TASK predicts that Ti on Zn's site near the interface of amorphous Al2O3 on amorphous InGaZn4O7 (2.3 Å into the amorphous InGaZn4O7 from interface 1) (remark: one site in one model; shallow levels aren't counted) has a stable charge q between the valence and conduction band edges of a-InGaZn₄O₇ of 2 e.